DFT results

In2SbP (space group I-42d)
functional: r²SCAN + spin-orbit coupling
remark: The undoped crystal's own electrons and holes change the coefficient by 10 μV/K or more up to 10¹⁸ per cm³ at 600 K and up to 10¹⁹ at 900 K, and the second set's often at heavier doping and lower temperature too. Those values, of which some even have their sign reversed, hang on the gap, and on giving electrons and holes the same relaxation time. r2SCAN usually makes a gap too narrow. HSE06 gives these bands a gap of 0.69 eV
σ/τ at zero doping and T = 300 K: 0.00034 ×10¹⁸ per Ω m s
σ/τ at zero doping and T = 600 K: 0.051 ×10¹⁸ per Ω m s
σ/τ at zero doping and T = 900 K: 0.33 ×10¹⁸ per Ω m s

Th3P4 (thorium phosphide) (space group I-43d), positive charge carriers (holes)
functional: HSE06 + spin-orbit coupling
S at carrier concentration 1e+18 cm⁻³ and T = 600 K: 412 μV/K
S at carrier concentration 1e+19 cm⁻³ and T = 600 K: 480 μV/K
S at carrier concentration 1e+20 cm⁻³ and T = 600 K: 291 μV/K
S at carrier concentration 1e+21 cm⁻³ and T = 600 K: 128 μV/K

alpha-Sn (space group Fd-3m)
functional: r²SCAN + spin-orbit coupling
remark: The undoped crystal's own electrons and holes change the coefficient by 10 μV/K or more up to 10¹⁹ per cm³ at 300 K, up to 10²⁰ at 600 K and up to 10²⁰ at 900 K, and the second set's often at heavier doping and lower temperature too. Those values, of which some even have their sign reversed, hang on the overlap, and on giving electrons and holes the same relaxation time. r2SCAN can close a real gap. HSE06 gives these bands no gap
undoped Seebeck coefficient at 300 K in the density-of-states scattering model: -39 μV/K
undoped Seebeck coefficient at 600 K in the density-of-states scattering model: -49 μV/K
undoped Seebeck coefficient at 900 K in the density-of-states scattering model: -53 μV/K

Sr5Al2F16 (strontium aluminum fluoride) (space group Ccce)
functional: r2SCAN meta-GGA
remark: has imaginary modes; without LO-TO splitting
highest phonon wavenumber at q = 0 (without LO–TO splitting): 674 cm-1